* (100) tetragonal ZrNi2Al5 surface [No. 139], 8.0 Å film: r²SCAN nearest-neighbor distance averaged over all atoms 2.485 Å, separation of the film's two opposite outermost atomic planes 6.109 Å, shortest interatomic contact 2.310 Å
* (11-20) trigonal Sr6Pt2Pd surface [No. 162], 11.0 Å film: r²SCAN nearest-neighbor distance averaged over all atoms 2.957 Å, separation of the film's two opposite outermost atomic planes 9.748 Å, shortest interatomic contact 2.889 Å
* (110) tetragonal Sc4TiIr5 surface [No. 123], 6.5 Å film: r²SCAN nearest-neighbor distance averaged over all atoms 2.686 Å, separation of the film's two opposite outermost atomic planes 4.732 Å, shortest interatomic contact 2.530 Å
* CrPt [P4/mmm], (101) surface, 6.5 Å film: GGA-PBEsol (remark: not the ground state; doubtful) nearest-neighbor distance averaged over all atoms 2.590 Å, separation of the film's two opposite outermost atomic planes 4.332 Å, shortest interatomic contact 2.578 Å
* (100) tetragonal TiVAs surface [No. 129], 5.3 Å film: r²SCAN nearest-neighbor distance averaged over all atoms 2.524 Å, separation of the film's two opposite outermost atomic planes 3.757 Å, shortest interatomic contact 2.476 Å
* (10-11) hexagonal TaCo6Si6 surface [No. 191], 3.6 Å film: r²SCAN nearest-neighbor distance averaged over all atoms 2.218 Å, separation of the film's two opposite outermost atomic planes 4.250 Å, shortest interatomic contact 2.141 Å
* (110) tetragonal Al2GeSe surface [No. 122], 6.1 Å film: r²SCAN nearest-neighbor distance averaged over all atoms 2.454 Å, separation of the film's two opposite outermost atomic planes 5.001 Å, shortest interatomic contact 2.436 Å
* (100) tetragonal Ru5Ir4 surface [No. 139], 8.0 Å film: r²SCAN nearest-neighbor distance averaged over all atoms 2.566 Å, separation of the film's two opposite outermost atomic planes 6.531 Å, shortest interatomic contact 2.522 Å